With DFT (r2SCAN), we obtain for cubic C6 Cu1 Hf15 N10 (space group Im-3m, #229) (non-spin-polarized) a density of 12.88 g/cc, a cohesive energy per atom of 7.51 eV per atom and a DOS at the Fermi level of 0.251 per eV per atom.